DFT results

trigonal Sn₄Ge₁₁Si (No. 156), Vac_{Sn}⁰ center (site 4 of 4), 48-atom simulation cell, with respect to the elemental phases | BEEF-vdW (remark: doubtful: it includes the strain energy of another functional's geometry) | ΔE_f -1.4 eV
monoclinic In₄NAs₃ (No. 4), Vac_{In}⁰ center (site 4 of 4), 32-atom simulation cell, with respect to the elemental phases | HSE (remark: doubtful: it includes the strain energy of another functional's geometry) | ΔE_f 1.7 eV